Calculated properties

When the enol of 2,4-pentanedione on the clean ruthenium (0001) surface (0.99 intact molecules per nm²) is calculated with vdW-DF2, the shortest C-Ru bond length between adsorbate and surface is 2.23 Å.